Relaxed structures from a DFT study of an N vacancy near the interface of Al2SiO5 on GaN(0001)

They can include metastable forms and reference structures, such as a clean host or a free molecule. Learned potentials proposed many of the starting structures, and made any amorphous part.

A periodic cell (Al30Ga75H4N74O76Si15, charge +2, net moment 1 μB), relaxed in r2SCAN:
274
Lattice="11.4785 0 0 -0.4415 11.47 0 0.5053 -0.5656 23.5528" pbc="T T T"
N 3.593 0.922 0.033
N 7.247 8.603 0.034
N 1 10.133 0.044
N 0.471 1.665 0.056
N 2.702 3.964 0.076
N 8.08 5.551 0.075
N 10.288 7.842 0.058
N 9.385 10.869 0.073
Ga 8.464 0.725 0.485
Ga 5.396 1.494 0.475
Ga 7.576 3.733 0.536
Ga 3.642 7.523 0.506
Ga 5.863 9.833 0.536
Ga 10.688 3.007 0.631
Ga 4.513 4.512 0.566
Ga 1.419 5.291 0.611
Ga 9.883 6 0.592
Ga 6.703 6.825 0.609
Ga 0.589 8.323 0.637
Ga 2.825 10.548 0.565
Ga 2.243 2.197 0.666
Ga 8.944 9.077 0.708
Ga -0.331 11.381 0.697
N 8.478 0.686 2.478
N 5.412 1.446 2.47
N 7.605 3.739 2.513
N 4.515 4.492 2.55
N 3.621 7.547 2.525
N 5.865 9.877 2.52
N 2.293 2.196 2.603
N 10.695 2.978 2.587
N 1.431 5.291 2.575
N 9.832 6.035 2.563
N 6.73 6.807 2.578
N 0.565 8.322 2.583
N 8.956 9.096 2.635
N 2.765 10.615 2.571
N -0.346 11.38 2.627
Ga 3.659 0.951 3.128
Ga 5.844 3.232 3.145
Ga 4.108 9.314 3.104
Ga 6.726 0.184 3.15
Ga 0.529 1.703 3.229
Ga 8.916 2.467 3.158
Ga 2.755 4.001 3.176
Ga 11.147 4.764 3.198
Ga 8.054 5.522 3.165
Ga 4.957 6.279 3.152
Ga 1.89 7.053 3.214
Ga 10.276 7.806 3.215
Ga 7.169 8.585 3.187
Ga 0.983 10.105 3.174
Ga 9.35 10.895 3.209
N 6.726 0.178 5.128
N 3.643 0.953 5.139
N 8.929 2.46 5.126
N 5.839 3.227 5.119
N 2.748 3.986 5.149
N 8.054 5.522 5.136
N 4.953 6.286 5.127
N 4.096 9.331 5.128
N 0.543 1.692 5.189
N 11.15 4.756 5.154
N 1.875 7.06 5.176
N 10.279 7.828 5.177
N 7.165 8.589 5.155
N 0.984 10.116 5.177
N 9.373 10.887 5.168
Ga 2.772 10.621 5.468
Ga 11.57 -0.081 5.812
Ga 8.492 0.691 5.779
Ga 5.414 1.457 5.757
Ga 2.303 2.218 5.79
Ga 10.688 2.978 5.775
Ga 7.606 3.735 5.751
Ga 4.516 4.504 5.755
Ga 1.433 5.264 5.782
Ga 9.823 6.03 5.762
Ga 6.716 6.793 5.753
Ga 3.647 7.547 5.774
Ga 0.562 8.327 5.81
Ga 8.933 9.095 5.779
Ga 5.853 9.866 5.766
N 8.496 0.684 7.737
N 5.376 1.442 7.716
N 10.699 2.971 7.732
N 7.601 3.724 7.713
N 4.5 4.5 7.718
N 1.437 5.272 7.738
N 9.837 6.033 7.711
N 6.704 6.792 7.714
N 3.64 7.558 7.733
N 8.937 9.094 7.743
N 5.821 9.87 7.733
N 11.574 -0.095 7.788
N 2.3 2.188 7.771
N 0.591 8.367 7.777
Ga 8.056 5.526 8.307
Ga 6.725 0.196 8.354
Ga 0.511 1.702 8.408
Ga 8.939 2.473 8.377
Ga 5.833 3.258 8.367
Ga 2.752 4.02 8.403
Ga 11.152 4.753 8.362
Ga 4.962 6.249 8.408
Ga 1.889 7.042 8.407
Ga 10.261 7.806 8.364
Ga 7.179 8.558 8.366
Ga 9.325 10.866 8.434
Ga 3.667 1.048 8.465
Ga 4.212 9.188 8.501
Ga 0.829 10.096 8.563
N 8.071 5.543 10.23
N 6.714 0.22 10.267
N 8.947 2.486 10.335
N 5.809 3.256 10.308
N 11.168 4.749 10.308
N 1.895 7.043 10.33
N 10.305 7.806 10.293
N 7.14 8.564 10.301
N 3.634 0.9 10.383
N 0.497 1.686 10.36
N 2.742 3.998 10.366
N 4.935 6.252 10.362
N 4.074 9.29 10.391
N 9.308 10.851 10.406
N 0.97 10.16 10.504
Ga 2.268 2.21 10.908
Ga 7.598 3.791 10.861
Ga 9.827 6.029 10.863
Ga 6.719 6.769 10.904
Ga 5.868 9.887 10.927
Ga 8.442 0.715 10.979
Ga 5.42 1.459 10.959
Ga 10.692 3.007 10.996
Ga 1.425 5.288 10.987
Ga 0.57 8.288 10.973
Ga 8.911 9.01 11.017
Ga 11.466 -0.051 11.084
Ga 4.502 4.498 11.072
Ga 3.628 7.492 11.144
Ga 2.81 10.577 11.139
H 9.025 8.641 12.489
O 6.003 10.379 12.619
O 7.569 3.828 12.702
O 9.791 5.675 12.7
O 6.836 6.401 12.682
O 8.352 1.081 12.837
O 5.457 1.812 12.799
O 2.233 2.078 12.751
O 0.951 8.185 12.756
O 11.087 0.37 12.915
O 11.103 3.154 12.885
O 4.157 4.152 12.928
O 1.177 5.448 12.876
O 3.56 7.06 12.908
O 3.303 10.386 12.881
Al 7.117 2.26 13.422
Al 0.614 1.778 13.538
Al 11.125 4.827 13.516
Al 8.193 5.427 13.521
Al 3.867 2.227 13.622
Al 2.16 6.625 13.833
Al 9.499 0.172 13.906
O 8.136 10.079 14.011
Si 6.45 10.079 14.108
Si 0.545 8.814 14.193
Al 6.348 7.036 14.297
O 1.328 10.2 14.437
Si 2.873 10.767 14.384
Si 4.285 4.745 14.471
O 10.484 8.879 14.468
O 3.467 0.863 14.621
O 8.123 7.025 14.624
O 5.925 8.646 14.605
O 5.572 5.58 14.85
O 8.804 4.46 14.861
Al 8.833 8.623 14.868
O 7.112 2.412 15.086
O 4.087 3.232 15.148
O 2.959 5.501 15.119
O 1.155 7.535 15.085
O 6.481 -0.277 15.166
O 0.801 1.744 15.204
O 11.211 5.245 15.284
O 9.736 0.763 15.472
O 3.556 10.261 15.842
Si 9.777 4.752 16.047
O 8.617 9.236 16.429
Al 0.096 6.757 16.452
Al 1.073 0.842 16.591
Si 6.684 2.446 16.585
Al 5.62 -0.368 16.66
O 5.316 1.529 16.85
Al 3.641 2.413 16.788
O 10.117 3.377 16.888
O 0.761 10.592 16.877
Al 9.504 1.366 17.025
O 1.781 3.518 17.012
Al 2.784 5.054 17.001
O 9.693 6.118 16.958
O 6.629 3.904 17.223
O 2.703 0.984 17.302
O 1.463 6.192 17.434
O 11.152 8.165 17.393
Al 2.658 10.64 17.393
O 7.785 1.61 17.527
Al 0.244 3.25 17.747
O 3.892 6.622 17.7
O 6.706 6.8 17.728
O 4.029 3.904 17.759
Si 8.142 9.708 17.843
O 6.529 10.135 17.759
O 11.315 1.397 17.9
Si 0.388 9.434 17.971
O 9.369 -0.275 18.236
Al 8.427 6.744 18.231
O 2.023 9.067 18.193
O 4.211 10.813 18.215
Si 5.321 6.913 18.528
Al 2.414 7.343 18.453
Al 5.586 4.098 18.599
O 8.437 8.452 18.838
O 11.321 4.107 19.212
Al 5.441 10.076 19.222
O 11.245 10.194 19.218
Al 10.751 0.147 19.263
O 8.816 5.314 19.271
O 4.962 8.312 19.298
Al 7.543 1.721 19.381
O 9.163 2.544 19.458
O 6.208 2.819 19.638
O 5.395 5.597 19.555
Si 9.745 4.095 19.678
O 7.095 0.072 19.953
O 2.075 6.976 20.057
O 10.681 0.899 20.912
O 5.357 10.029 21.09
O 1.753 -0.371 21.305
O 7.66 1.952 21.348
O 1.42 2.563 21.295
O 10.099 3.821 21.308
O 2.335 4.721 21.291
O 9.396 7.293 21.291
O 6.362 7.494 21.345
O 8.054 9.861 21.345
O 4.616 2.595 21.416
O 2.941 9.048 21.373
Al 9.432 2.139 21.533
Si 6.244 2.925 21.501
Al 0.459 4.226 21.528
O 6.705 4.468 21.501
Al 5.68 5.869 21.492
O 0.295 6.023 21.468
Si 2.424 6.347 21.488
O 4.059 6.674 21.51
Al 4.62 8.431 21.501
O 0.238 8.648 21.454
Si 6.765 10.806 21.471
Al 0.833 0.99 21.748
Al 7.941 8.139 21.674
Al 3.055 3.2 21.774
Si 10.881 7.312 21.848
Si 1.526 9.591 21.81
H 4.048 0.356 22.564
H 8.549 4.996 22.606
H 9.89 10.226 22.606
N 7.187 -0.346 23.254
N 9.468 1.931 23.433
N 6.32 2.689 23.419
N 2.32 6.515 23.368
N 11.698 4.166 23.498
N 5.485 5.71 23.529
N 4.639 8.733 23.498

A periodic cell (Al30Ga75H4N74O76Si15, charge +3), relaxed in r2SCAN:
274
Lattice="11.4785 0 0 -0.4415 11.47 0 0.5053 -0.5656 23.5528" pbc="T T T"
N 3.59 0.923 0.038
N 7.247 8.606 0.027
N 0.998 10.136 0.049
N 0.468 1.671 0.051
N 2.699 3.969 0.068
N 8.076 5.555 0.071
N 10.284 7.844 0.052
N 9.381 10.873 0.068
Ga 8.461 0.728 0.477
Ga 5.396 1.498 0.463
Ga 7.573 3.737 0.528
Ga 3.638 7.521 0.489
Ga 5.867 9.837 0.522
Ga 10.684 3.014 0.621
Ga 4.51 4.514 0.555
Ga 1.413 5.293 0.599
Ga 9.881 6 0.579
Ga 6.702 6.83 0.598
Ga 0.584 8.321 0.625
Ga 2.823 10.549 0.56
Ga 2.237 2.205 0.653
Ga 8.942 9.079 0.699
Ga -0.337 11.388 0.684
N 8.474 0.69 2.475
N 5.415 1.451 2.463
N 7.604 3.743 2.509
N 4.512 4.493 2.545
N 3.618 7.54 2.516
N 5.871 9.881 2.512
N 2.286 2.206 2.595
N 10.691 2.982 2.582
N 1.426 5.295 2.569
N 9.829 6.036 2.557
N 6.728 6.81 2.573
N 0.56 8.318 2.575
N 8.956 9.099 2.63
N 2.762 10.618 2.602
N -0.356 11.388 2.618
Ga 6.725 0.187 3.14
Ga 3.661 0.978 3.099
Ga 8.914 2.471 3.148
Ga 5.845 3.238 3.134
Ga 4.957 6.277 3.139
Ga 4.124 9.299 3.07
Ga 0.956 10.101 3.144
Ga 0.523 1.709 3.218
Ga 2.751 4.009 3.164
Ga 11.144 4.766 3.188
Ga 8.052 5.525 3.153
Ga 1.887 7.054 3.203
Ga 10.27 7.805 3.203
Ga 7.171 8.585 3.176
Ga 9.342 10.899 3.198
N 6.721 0.179 5.126
N 3.642 0.965 5.13
N 8.927 2.462 5.121
N 5.838 3.23 5.114
N 2.744 3.991 5.145
N 11.147 4.757 5.149
N 8.051 5.525 5.129
N 4.952 6.285 5.123
N 4.103 9.323 5.114
N 0.541 1.694 5.186
N 1.873 7.064 5.173
N 10.276 7.829 5.172
N 7.164 8.591 5.151
N 0.973 10.118 5.167
N 9.368 10.891 5.164
Ga 2.771 10.62 5.274
Ga 5.413 1.462 5.737
Ga 7.606 3.739 5.737
Ga 4.513 4.505 5.741
Ga 9.819 6.029 5.747
Ga 6.715 6.793 5.742
Ga 11.566 -0.077 5.795
Ga 8.487 0.696 5.769
Ga 2.298 2.224 5.771
Ga 10.684 2.981 5.767
Ga 1.427 5.269 5.771
Ga 3.645 7.545 5.758
Ga 0.558 8.33 5.792
Ga 8.932 9.098 5.764
Ga 5.852 9.866 5.75
N 8.48 0.694 7.732
N 5.388 1.452 7.707
N 10.698 2.971 7.729
N 7.609 3.731 7.705
N 4.496 4.49 7.714
N 1.426 5.288 7.732
N 9.832 6.026 7.701
N 6.701 6.794 7.711
N 3.637 7.544 7.728
N 8.944 9.099 7.737
N 5.827 9.872 7.728
N 11.561 -0.084 7.782
N 2.287 2.205 7.765
N 0.587 8.367 7.771
Ga 8.055 5.528 8.303
Ga 6.721 0.197 8.362
Ga 0.502 1.709 8.418
Ga 8.939 2.479 8.377
Ga 5.859 3.282 8.367
Ga 2.737 4.058 8.405
Ga 11.147 4.752 8.361
Ga 4.969 6.223 8.407
Ga 1.884 7.046 8.416
Ga 10.244 7.783 8.355
Ga 7.203 8.552 8.363
Ga 9.291 10.881 8.43
Ga 3.722 1.279 8.53
Ga 4.346 9.057 8.553
Ga 0.619 10.037 8.632
N 8.065 5.547 10.226
N 6.709 0.222 10.272
N 8.942 2.49 10.334
N 5.804 3.256 10.307
N 11.163 4.752 10.306
N 1.89 7.045 10.336
N 10.3 7.808 10.283
N 7.136 8.568 10.3
N 3.627 0.911 10.382
N 0.489 1.69 10.366
N 2.736 4.004 10.367
N 4.93 6.253 10.362
N 4.076 9.287 10.392
N 9.302 10.858 10.4
N 0.949 10.158 10.508
Ga 2.247 2.227 10.931
Ga 7.596 3.797 10.868
Ga 9.82 6.029 10.864
Ga 6.717 6.769 10.909
Ga 5.876 9.894 10.947
Ga 8.439 0.723 10.987
Ga 5.43 1.461 10.984
Ga 10.682 3.016 11.006
Ga 1.414 5.289 11.004
Ga 0.557 8.271 10.995
Ga 8.909 9.015 11.016
Ga 11.448 -0.036 11.109
Ga 4.498 4.5 11.085
Ga 2.801 10.575 11.127
Ga 3.618 7.481 11.162
H 9.047 8.666 12.489
O 5.99 10.392 12.633
O 7.563 3.835 12.704
O 9.786 5.687 12.695
O 6.833 6.409 12.684
O 8.349 1.083 12.841
O 5.457 1.819 12.809
O 2.223 2.084 12.761
O 0.945 8.185 12.763
O 11.079 0.376 12.926
O 11.095 3.159 12.887
O 4.149 4.151 12.933
O 1.165 5.448 12.885
O 3.552 7.053 12.919
O 3.286 10.383 12.861
Al 7.12 2.267 13.434
Al 11.106 4.831 13.534
Al 8.193 5.435 13.529
Al 0.603 1.787 13.555
Al 3.862 2.229 13.633
Al 9.488 0.17 13.922
Al 2.157 6.613 13.855
O 8.133 10.073 14.011
Si 6.448 10.08 14.12
Si 0.541 8.812 14.203
Al 6.342 7.036 14.306
O 1.321 10.2 14.43
Si 2.868 10.761 14.377
Si 4.284 4.74 14.482
O 10.479 8.867 14.47
O 3.464 0.855 14.606
O 8.117 7.019 14.63
O 5.92 8.647 14.606
O 8.849 4.453 14.839
O 5.576 5.572 14.848
Al 8.83 8.617 14.883
O 7.118 2.426 15.093
O 2.96 5.498 15.13
O 1.158 7.538 15.092
O 6.486 -0.27 15.172
O 0.8 1.759 15.216
O 4.084 3.228 15.155
O 11.224 5.252 15.297
O 9.736 0.771 15.479
O 3.554 10.257 15.832
Si 9.786 4.754 16.055
O 8.612 9.241 16.435
Al 0.096 6.761 16.463
Al 1.071 0.85 16.601
Si 6.686 2.453 16.592
Al 5.622 -0.362 16.665
Al 3.641 2.421 16.809
O 5.317 1.537 16.853
O 10.122 3.386 16.904
O 0.755 10.597 16.872
Al 9.505 1.366 17.037
O 1.785 3.52 17.036
Al 2.785 5.06 17.019
O 9.686 6.125 16.955
O 6.637 3.913 17.225
O 2.706 0.985 17.299
O 1.461 6.196 17.444
O 11.146 8.172 17.393
Al 2.657 10.64 17.384
O 7.785 1.612 17.53
O 3.89 6.629 17.702
O 6.701 6.81 17.726
Al 0.247 3.255 17.77
O 4.037 3.914 17.765
O 6.525 10.139 17.761
O 11.315 1.401 17.91
Si 8.137 9.713 17.851
Si 0.386 9.441 17.97
O 9.368 -0.271 18.241
Al 8.421 6.75 18.233
O 2.021 9.073 18.187
O 4.207 10.815 18.209
Si 5.318 6.921 18.53
Al 2.414 7.354 18.455
Al 5.595 4.109 18.601
O 8.431 8.456 18.845
O 11.322 4.11 19.239
Al 5.435 10.084 19.223
O 11.247 10.198 19.22
Al 10.75 0.147 19.269
O 8.811 5.318 19.269
O 4.954 8.319 19.305
Al 7.541 1.723 19.382
O 9.161 2.547 19.462
O 6.209 2.824 19.638
O 5.396 5.606 19.557
Si 9.736 4.1 19.685
O 7.089 0.075 19.949
O 2.075 6.994 20.059
O 10.678 0.901 20.915
O 5.355 10.035 21.093
O 1.753 -0.366 21.309
O 7.655 1.948 21.348
O 1.419 2.566 21.286
O 10.085 3.828 21.315
O 2.335 4.725 21.278
O 9.396 7.295 21.285
O 6.359 7.498 21.345
O 8.054 9.869 21.343
O 4.614 2.593 21.414
O 2.943 9.057 21.38
Al 9.428 2.142 21.531
Si 6.241 2.928 21.495
Al 0.455 4.229 21.501
O 6.702 4.47 21.5
Al 5.678 5.872 21.486
O 0.3 6.029 21.464
Si 2.419 6.35 21.483
O 4.056 6.677 21.514
Al 4.619 8.432 21.489
O 0.237 8.655 21.458
Si 6.764 10.812 21.466
Al 0.831 0.996 21.743
Al 7.941 8.144 21.661
Al 3.053 3.204 21.763
Si 10.88 7.316 21.84
Si 1.526 9.596 21.809
H 4.042 0.35 22.569
H 8.546 4.998 22.602
H 9.883 10.231 22.6
N 7.185 -0.343 23.251
N 9.464 1.934 23.432
N 6.318 2.693 23.416
N 2.316 6.516 23.363
N 11.695 4.169 23.487
N 5.484 5.711 23.526
N 4.638 8.736 23.505

A periodic cell (Al30Ga75H4N74O76Si15, charge +3), relaxed in HSE06:
274
Lattice="11.4785 0 0 -0.4415 11.47 0 0.5053 -0.5656 23.5528" pbc="T T T"
N 7.243 8.602 0.045
N 3.585 0.924 0.054
N 0.464 1.672 0.06
N 2.696 3.969 0.082
N 8.073 5.553 0.081
N 10.281 7.844 0.066
N 0.995 10.138 0.067
N 9.375 10.872 0.076
Ga 8.458 0.73 0.478
Ga 5.394 1.498 0.466
Ga 7.572 3.735 0.53
Ga 3.634 7.522 0.493
Ga 5.865 9.838 0.529
Ga 10.679 3.013 0.625
Ga 4.508 4.512 0.562
Ga 1.413 5.296 0.607
Ga 9.874 6.002 0.592
Ga 6.697 6.825 0.609
Ga 0.58 8.322 0.634
Ga 2.818 10.551 0.575
Ga 2.232 2.206 0.663
Ga 8.939 9.08 0.709
Ga -0.344 11.391 0.69
N 8.469 0.692 2.478
N 5.413 1.452 2.466
N 7.601 3.742 2.513
N 3.614 7.54 2.521
N 5.868 9.882 2.517
N 2.281 2.208 2.603
N 10.687 2.982 2.586
N 4.509 4.492 2.551
N 1.423 5.297 2.577
N 9.824 6.036 2.566
N 6.723 6.809 2.582
N 0.555 8.318 2.582
N 8.952 9.101 2.638
N 2.759 10.619 2.623
N -0.363 11.391 2.623
Ga 6.721 0.188 3.143
Ga 3.659 0.985 3.103
Ga 5.843 3.238 3.136
Ga 4.952 6.277 3.143
Ga 4.125 9.295 3.073
Ga 0.944 10.101 3.147
Ga 0.519 1.71 3.221
Ga 8.911 2.471 3.151
Ga 2.747 4.011 3.168
Ga 11.14 4.766 3.191
Ga 8.047 5.524 3.157
Ga 1.883 7.056 3.207
Ga 10.266 7.805 3.209
Ga 7.167 8.586 3.181
Ga 9.336 10.901 3.202
N 6.717 0.179 5.129
N 3.64 0.966 5.131
N 8.924 2.463 5.124
N 5.836 3.23 5.116
N 2.741 3.992 5.148
N 8.048 5.526 5.132
N 4.948 6.286 5.127
N 4.101 9.323 5.115
N 0.538 1.695 5.189
N 11.144 4.758 5.151
N 1.871 7.067 5.176
N 10.274 7.83 5.176
N 7.161 8.592 5.154
N 0.97 10.12 5.167
Ga 2.769 10.621 5.239
N 9.364 10.893 5.167
Ga 5.41 1.462 5.739
Ga 7.604 3.74 5.737
Ga 4.51 4.505 5.742
Ga 9.816 6.03 5.746
Ga 6.711 6.794 5.741
Ga 11.563 -0.076 5.794
Ga 8.483 0.698 5.77
Ga 2.296 2.224 5.771
Ga 10.681 2.982 5.767
Ga 1.425 5.271 5.769
Ga 3.643 7.547 5.759
Ga 0.556 8.333 5.791
Ga 8.929 9.1 5.764
Ga 5.848 9.867 5.751
N 8.472 0.697 7.732
N 5.385 1.454 7.708
N 10.695 2.971 7.728
N 7.607 3.732 7.703
N 4.493 4.487 7.715
N 1.422 5.292 7.73
N 9.828 6.026 7.699
N 6.697 6.796 7.71
N 3.635 7.544 7.729
N 8.943 9.102 7.736
N 5.823 9.872 7.729
N 11.556 -0.082 7.782
N 2.285 2.207 7.765
N 0.583 8.37 7.769
Ga 8.052 5.528 8.298
Ga 10.241 7.782 8.347
Ga 6.716 0.198 8.364
Ga 0.5 1.711 8.415
Ga 8.936 2.481 8.375
Ga 5.86 3.282 8.364
Ga 2.73 4.061 8.401
Ga 11.144 4.753 8.355
Ga 4.966 6.22 8.403
Ga 1.879 7.049 8.412
Ga 7.202 8.554 8.357
Ga 9.285 10.886 8.424
Ga 3.723 1.3 8.535
Ga 4.355 9.045 8.559
Ga 0.598 10.034 8.634
N 8.062 5.546 10.218
N 6.704 0.224 10.274
N 8.941 2.493 10.331
N 5.802 3.257 10.305
N 11.16 4.754 10.297
N 1.884 7.046 10.329
N 10.299 7.811 10.274
N 7.129 8.569 10.293
N 3.626 0.917 10.379
N 0.488 1.693 10.362
N 2.73 4.006 10.362
N 4.928 6.253 10.357
N 4.072 9.288 10.391
N 9.3 10.863 10.394
N 0.944 10.162 10.501
Ga 2.244 2.23 10.931
Ga 7.594 3.798 10.867
Ga 9.818 6.031 10.851
Ga 6.716 6.769 10.901
Ga 5.873 9.895 10.948
Ga 8.436 0.728 10.982
Ga 5.428 1.466 10.987
Ga 10.682 3.02 11
Ga 1.407 5.291 10.999
Ga 0.554 8.274 10.991
Ga 8.906 9.018 11.001
Ga 11.444 -0.03 11.103
Ga 4.492 4.499 11.078
Ga 2.796 10.579 11.119
Ga 3.611 7.478 11.153
H 9.041 8.662 12.477
O 5.985 10.385 12.636
O 7.565 3.836 12.703
O 9.787 5.688 12.678
O 6.845 6.411 12.675
O 8.344 1.087 12.836
O 5.458 1.828 12.81
O 2.22 2.089 12.759
O 0.944 8.191 12.755
O 11.074 0.387 12.918
O 11.099 3.163 12.879
O 4.145 4.149 12.928
O 1.151 5.449 12.878
O 3.538 7.042 12.905
O 3.271 10.406 12.855
Al 7.122 2.273 13.44
Al 11.091 4.832 13.534
Al 8.202 5.438 13.517
Al 0.601 1.792 13.553
Al 3.859 2.234 13.63
Al 2.151 6.603 13.845
Al 9.486 0.178 13.914
O 8.141 10.076 13.995
Si 6.458 10.076 14.115
Si 0.544 8.807 14.197
Al 6.354 7.032 14.294
O 1.328 10.189 14.436
Si 2.864 10.77 14.373
Si 4.284 4.742 14.473
O 10.483 8.862 14.459
O 3.456 0.863 14.604
O 8.125 7.017 14.62
O 5.939 8.641 14.595
O 8.892 4.46 14.813
O 5.574 5.576 14.828
Al 8.834 8.618 14.868
O 7.133 2.43 15.101
O 4.092 3.232 15.149
O 2.963 5.494 15.124
O 1.161 7.533 15.079
O 6.502 -0.283 15.177
O 0.795 1.747 15.212
O 11.238 5.26 15.297
O 9.728 0.773 15.47
O 3.563 10.27 15.821
Si 9.805 4.761 16.049
O 8.603 9.246 16.415
Al 0.112 6.765 16.457
Al 1.093 0.862 16.602
Si 6.699 2.448 16.6
Al 5.631 -0.366 16.662
O 5.333 1.53 16.848
Al 3.662 2.418 16.798
O 10.128 3.394 16.897
O 9.692 6.126 16.95
O 0.784 10.61 16.879
Al 9.509 1.339 17.035
O 1.785 3.517 17.029
Al 2.786 5.051 17.015
O 6.632 3.901 17.238
O 2.725 0.992 17.298
O 1.473 6.198 17.441
O 11.168 8.183 17.375
Al 2.67 10.643 17.375
O 7.798 1.616 17.544
O 3.897 6.618 17.712
Al 0.244 3.255 17.756
O 4.037 3.906 17.761
O 6.707 6.79 17.751
Si 8.148 9.704 17.839
O 6.539 10.136 17.772
O 11.316 1.399 17.9
Si 0.407 9.445 17.963
O 9.384 -0.281 18.23
Al 8.431 6.739 18.233
O 2.035 9.069 18.179
O 4.221 10.804 18.2
Si 5.321 6.909 18.543
Al 2.424 7.348 18.459
Al 5.589 4.101 18.61
O 8.452 8.447 18.822
O 11.329 4.101 19.226
Al 5.442 10.07 19.221
O 11.265 10.201 19.21
Al 10.761 0.145 19.263
O 8.835 5.316 19.27
O 4.961 8.31 19.305
Al 7.543 1.727 19.399
O 9.164 2.548 19.483
O 5.387 5.596 19.569
O 6.205 2.822 19.651
Si 9.755 4.098 19.684
O 7.099 0.076 19.967
O 2.078 6.993 20.063
O 10.687 0.902 20.908
O 5.353 10.028 21.088
O 1.75 -0.368 21.33
O 1.423 2.571 21.308
O 10.105 3.83 21.314
O 2.328 4.729 21.3
O 9.397 7.3 21.305
O 7.655 1.961 21.356
O 4.613 2.611 21.426
O 6.351 7.496 21.364
O 2.937 9.053 21.403
O 8.043 9.852 21.355
Al 9.432 2.147 21.523
Si 6.24 2.934 21.503
Al 0.461 4.233 21.535
O 6.694 4.476 21.513
Al 5.667 5.872 21.501
O 0.313 6.039 21.483
Si 2.405 6.356 21.494
O 4.046 6.679 21.528
Al 4.614 8.432 21.508
O 0.235 8.657 21.479
Si 6.76 10.801 21.471
Al 7.935 8.133 21.686
Al 0.831 0.999 21.75
Al 3.053 3.212 21.779
Si 1.523 9.596 21.829
Si 10.88 7.319 21.858
H 4.033 0.348 22.586
H 8.539 4.997 22.614
H 9.877 10.227 22.611
N 7.182 -0.345 23.253
N 9.463 1.934 23.43
N 6.316 2.692 23.423
N 2.313 6.519 23.375
N 11.691 4.173 23.506
N 5.479 5.711 23.539
N 4.633 8.74 23.521
